With r2SCAN+rVV10, we obtain for (ethylcyclopentadienyl)(pyrrolyl)ruthenium adsorbed on a full inhibitor layer of bis(dimethylamino)dimethylsilane (bound by SiMe2(NMe2)2 + H* → SiC4H12N* + C2H7N; 0.7 per nm²) on SiOCH, modeled as methylated amorphous SiO2 with 2.8 Si-CH3 and 1.4 OH per nm² (slab cell with a surface area of 1.45 nm²) (remark: not checked against measurements; one patch of a glass that a learned potential made; the slab may have a lower form) an E_ads of the molecule (negative = bound) of -0.70 eV.

Calculations on an In atom (with a share of the trapped electrons; neighbours O at 2.13, 2.17 and 2.20 Å; nearest metal Zn at 2.58 Å; 2.58 Å from the defect) at interstitial H (charge -1; as a hydroxyl; nearest metals Ga at 2.4 Å, Zn at 2.5 Å, Zn at 2.5 Å, In at 2.6 Å and In at 3.1 Å) in a-InGaZnO4 at a low density of 5.24 g/cm³ with LAK on r2SCAN geometries (remark: such values missed their lab check, which had only other elements; a learned potential made the glass; metals trap two of the electrons, and in HSE06 such forms are almost never as stable as charge +1; includes a lasting rearrangement of the glass) yield a C_Q(¹¹⁵In) of -346 MHz and an EFG asymmetry parameter η of 0.55.

With r2SCAN+rVV10, we obtain for the reaction [C6H17N2Si]* + Hf(NEtMe)4 → NEtMe* + [C6H17N2Si]Hf(NEtMe)3* (Hf(NEtMe)4 = tetrakis(ethylmethylamido)hafnium) at a full inhibitor layer of bis(dimethylamino)dimethylsilane (bound by SiMe2(NMe2)2 → SiC6H17N2* + ½ H2; 1.9 per nm²), less one molecule per cell, on clean Ru(0001) surface (slab cell with a surface area of 1.57 nm²) (remark: not checked against measurements; from a constrained structure, not a true saddle) an apparent activation energy relative to the separated reactants of 1.36 eV and a transition-state energy relative to the adsorbed state of 2.79 eV.

Calculations on Al on Hf's site in monoclinic HfO2 (P21/c) (charge +1, spin 1, about C1 symmetry) with PBEsol on HSE06 geometries (remark: a lower, rearranged state exists) yield a spin population summed over all Al atoms of -0.01 electrons, a spin population summed over all Hf atoms of -0.06 electrons and a spin population summed over all O atoms of 2.06 electrons.